First-principles data

We ran r2SCAN on Hf4Sc2RbB10O2 [No. 187] and found that its bulk modulus K is 196 GPa. When post-aragonite strontium carbonate is calculated with HSE06, the calculated band-gap energy is 6.59 eV. We ran r2SCAN on the (1 2 0) facet of TiZr2Si [No. 86] and found that its electron work function is 3.68 eV. When the (0 1 0) facet of Au4Pd4NiTa [No. 65] (no spin) is calculated with r2SCAN, the electron work function is 5.09 eV. We ran r2SCAN+rVV10 on Bi2SnGa [No. 122] and found that its net spin moment is 0.00 μB/atom. When VCdKO4 [No. 63] is calculated with G₀W₀@r2SCAN, the lowest direct Eg^QP (G0W0 from r2SCAN) is 5.42 eV and the offset of the smallest direct gap above the band gap in G0W0 starting from r2SCAN is 0.15 eV. We ran r2SCAN on Re5W3Zr4 [No. 166] (partner: Ag(111), face: (0 1 8)) and found that its r²SCAN adhesion energy per unit area on silver (111) is 2.54 J/m2. We ran r2SCAN+rVV10 on Mg4BiLiTe3 [No. 160] and found that its calculated density is 4.13 g/cm^3, its decomposition energy ΔEd (compound minus competing phases) is 53 meV/atom and its cohesive energy is 2.90 eV per atom. We ran PBEsol on ReTi15La16Ge16 [No. 121] and found that its formation energy is -0.64 eV per atom. We ran r2SCAN+rVV10 on Ba3SiO [No. 167] and found that its bulk modulus K is 44 GPa. We ran r2SCAN+rVV10 on the (-111) surface of In2Ga3AlAs6 [P1] and found that its surface energy σ is 0.94 J/m2. We ran r2SCAN on AlMoSi [No. 107] and found that its calculated density is 5.86 g/cm^3, its decomposition energy ΔEd (compound minus competing phases) is 108 meV/atom, its cohesive energy is 4.94 eV per atom and its N(EF) is 0.68 per eV per atom.